First-principles data

- amorphous InGaZnO4 of low density (4.75 g/cm³), Ga atom (bonded to 4 O at 1.82 to 1.89 Å) (the lower in coupling of 2 such), defect-free, quenched sample 5: LAK on r²SCAN geometries (remark: such values missed their lab check; a learned potential made the glass) C_Q (e²qQ/h) of ⁷¹Ga 14.5 MHz